Q: What does PBEsol give for a tungsten atom occupying a molybdenum lattice site (site 1 of 2) in Mo₂O₇Zn (P2₁) (dopant: W, 25%) (remark: doubtful)?
A: The cell length b is 8.532 angstrom.

Q: What does MGGAC give for the (10-11) surface of Ga2Al3 (R-3m) (7.5 Å film) (remark: doubtful)?
A: The density of states within about 0.2 eV of the Fermi energy is 0.294 states/eV per atom.

Q: What does PET-OMAD-S (machine-learned potential) give for AgCu₃Pd₆Sb₂ (Cm)?
A: The G_Hill is 46.83 GPa, the Young's modulus (Voigt–Reuss–Hill average) is 127.3 GPa, the highest phonon frequency at q = 0 for the cell used in the calculation is 220.1 1/cm, the ΔH_mix relative to Pd₃Ag₂Sb (Cmmm) and Pd₃Cu₂Sb (Cmmm) is 9.901 meV atom⁻¹, the Hill-averaged Poisson ratio is 0.359 and the polycrystalline P-wave velocity is 4.411 km s⁻¹.

Task: estimate the r2SCAN result for InNi₈Sn₂(001) surface (Immm) (16.4 Å thick).
Answer: surface energy per unit area 1.95 J m⁻²

Q: What does WC give for a cadmium atom occupying a germanium lattice site in Co₇Ge₆Hf₄ (Im3̄m) (dopant: Cd, 16.7%)?
A: The density of states within about 0.4 eV of the Fermi energy is 0.569 states/eV per atom.

Task: estimate the r2SCAN+D3(BJ)-ATM result for a palladium atom occupying a ruthenium lattice site in rutile-type O₂Ru (on 1 of 8 sublattice sites).
Answer: ΔE_sub 1.82 eV

Q: What does PBEsol give for RhW (Pmma)?
A: The density of states within about 0.2 eV of the Fermi energy is 0.703 states/eV per atom and the ⟨vF⟩ is 5.363 10⁵ m/s.

Task: estimate the PBEsol result for a neutral vacancy on the niobium sublattice in NbO₅Ta (C2) (28-atom supercell).
Answer: total spin magnetic moment of the cell 1 μ_B and maximum site-projected spin moment 0.287 μ_B

Task: estimate the PBEsol result for Al₄Cu₂Fe (I4/mmm).
Answer: density of states within about 0.2 eV of the Fermi energy 0.468 states/eV per atom

Task: estimate the PBE0-1/3 result for Ag₂HgS₄Si (Pmn2₁).
Answer: theoretical width of the largest electronic gap close to EF 3.036 eV and theoretical HOMO-LUMO gap 3.036 eV

Task: estimate the HSE06 result for InLa₂(001) surface (Pnma) (19.5 Å thick) (remark: doubtful: the cells may differ in a second way, such as a distortion that only some of them made, so their differences needn't come from the stated change).
Answer: density of states within about 0.2 eV of the Fermi energy 0.726 states/eV per atom

Q: What does PBEsol+DMFT give for GdRuSi(100) surface (P4/nmm) (4.2 Å thick)?
A: The highest long-lived on-site d-electron moment in the paramagnetic (PM) phase is 0.132 μ_B, the largest equal-time local magnetic moment of any d shell is 1.451 μ_B and the mass enhancement factor is 1.086.